Calculated properties

Calculations on ordered SnS0.25Te0.75 (No. 166) (-1% uniaxial strain along [11-20]) with r2SCAN meta-GGA yield an E_strained − E_unstrained of 0.401 meV/atom and a uniaxial stress (tension positive) of -0.491 GPa. Calculations on RaTe (No. 225) with SCAN+rVV10 yield an average volume per atom of 47 Å³ per atom. Calculations on ScSbGa2O6 (No. 27) with MACE-MPA-0+D3(BJ) (machine-learned potential) yield an average volume per atom of 13 Å³ per atom. Calculations on SnGe5N8 (Pm) with PET-OMAD-S+D3(BJ) (machine-learned potential) yield a formation energy of -0.2 eV atom⁻¹. Calculations on BiAlF6 (No. 148) (at 16 GPa) with HSE06 hybrid DFT yield a lowest Γ-point phonon frequency excluding acoustic modes (imaginary reported as negative) of 88.35 1/cm. With r²SCAN+rVV10, we obtain for WMo3Te8 (Imm2) (+1.5% biaxial strain in the (010) plane) (remark: without LO-TO splitting) a highest-frequency Γ mode without LO–TO splitting of 289 1/cm. Calculations on WN2 (No. 187) (+2.4% biaxial strain in the (10-10) plane) with N12-SX yield a computed E_g (direct) of 1.888 eV. With OFR2, we obtain for Li3UO4 (I4/mmm) (+3% uniaxial strain along [100], other dimensions held) a largest on-site spin moment of 1.050 μB, an E_strained − E_unstrained of 6.199 meV/atom and a uniaxial stress (tension positive) of 6.731 GPa. With PET-OMAD-S (machine-learned potential), we obtain for WV2TaC4 (Pmm2) a formation energy of -0.4 eV atom⁻¹. With DFT (PBEsol), we obtain for AgAsS (No. 62) a formation energy of -0.1 eV atom⁻¹. Calculations on SrMgSF2 (P4mm) with DFT (PBEsol) yield an average volume per atom of 17 Å³ per atom. With PET-MAD-S 1.6 (machine-learned potential), we obtain for Fr2Ga2P2O (No. 12) (remark: without LO-TO splitting) a highest-frequency Γ mode without LO–TO splitting of 622 1/cm. With TASK, we obtain for CaAl2Te4 (No. 66) a CBM effective mass of 0.35 m_0. Calculations on ordered Hf0.5Zr0.5Au4 (No. 83) with DFT-LDA (remark: doubtful) yield an electronic DOS in a window of about ±0.2 eV centered on the Fermi energy of 0.353 states/eV per atom. With EAM (force field), we obtain for WPt2 (No. 71) (+3% biaxial strain in the (001) plane, other dimensions held) an E_strained − E_unstrained of 33.51 meV/atom and an average in-plane stress (tensile positive) of 10.26 GPa. With HSE06 hybrid DFT, we obtain for CdCl3 (No. 5) an average volume per atom of 35 Å³ per atom. Calculations on Sc2As (No. 129) with DFT (PBEsol) yield a B_0 of 91 GPa. Calculations on hcp Al (No. 194) (-0.8% uniaxial strain along [0001]) with DFT-LDA (remark: without LO-TO splitting) yield a highest-frequency Γ mode without LO–TO splitting of 327 1/cm. In experiments on HfO2 (phase not stated), the band gap is 5.9 eV. With DFT (PBEsol), we obtain for HfO2 (P42/nmc) a computed E_gap of 4.6 eV. Calculations on ordered Mg0.5Hg0.5Te (No. 12) with DFT (PBEsol) yield a B_0 of 22 GPa. Calculations on Rb3InP2 (Ibam) (on the lattice of K3InP2) with DFT (PBEsol) yield a lowest Γ-point phonon frequency excluding acoustic modes (imaginary reported as negative) of 47.78 1/cm. Calculations on TlSe-type KInS2 (I4/mcm) with HSE06 hybrid DFT yield a CBM effective mass of 0.29 m_0. With r2SCAN meta-GGA, we obtain for Sr6Ag3AlSn2 (No. 5) (+1% uniaxial strain along [001]) an electronic DOS in a window of about ±0.4 eV centered on the Fermi energy of 0.649 states/eV per atom, an E_strained − E_unstrained of 0.514 meV/atom and a uniaxial stress (tension positive) of 0.418 GPa. With OFR2, we obtain for CrCu3 (No. 221) a formation energy of 0.2 eV atom⁻¹. Calculations on ZrTi3N2S2 (No. 156) with r2SCAN meta-GGA yield a formation energy of -1.8 eV atom⁻¹. Calculations on FeRu3Cu2Al6 (I4mm) with DFT (PBEsol) yield a B_0 of 177 GPa. With HSE06 hybrid DFT, we obtain for Hf2TiS3 (No. 190) a computed E_gap of 0.0 eV. Calculations on Cr3Si (No. 225) (+1.6% uniaxial strain along [001]) with r²SCAN-L (remark: doubtful) yield an electronic DOS in a window of about ±0.2 eV centered on the Fermi energy of 0.503 states/eV per atom, a mean Fermi speed of 2.736 10⁵ m/s, a spin polarisation in the vicinity of the Fermi level of -85.06 %, a largest on-site spin moment of 1.648 μB, an E_strained − E_unstrained of 1.446 meV/atom and a uniaxial stress (tension positive) of 3.248 GPa. Calculations on ZnCd3S4 (I-42m) with r2SCAN meta-GGA (remark: without LO-TO splitting) yield a highest-frequency Γ mode without LO–TO splitting of 302 1/cm. With r²SCAN+D3(BJ), we obtain for SiCl4 (I-42m) a computed E_gap of 6.3 eV. With DFT (PBEsol), we obtain for NbRh3 (No. 221) a formation energy of -0.5 eV atom⁻¹. Calculations on HfCuPtPd (No. 47) with DFT (PBEsol) yield a lowest Γ-point phonon frequency excluding acoustic modes (imaginary reported as negative) of 105.1 1/cm, a dimensionless electron–phonon coupling λ_el-ph of 0.461 and an electron mean free path λ (300 K) of 4.101 nm.